Calculated properties

GdVO4 (space group I41/amd), +1.5% uniaxial strain along [110], other dimensions held by hybrid DFT (HSE06) => calculated band-gap energy 4.43 eV
Fe<sub>6</sub>Ni<sub>7</sub>Pt (space group P4/mmm), at 4.5 GPa by DFT (PBEsol) => volume 10.9 A^3/atom